Simulation summary

1. C7H3NO5W (space group P21/c): r2SCAN+rVV10 volume 13.6 Å³/atom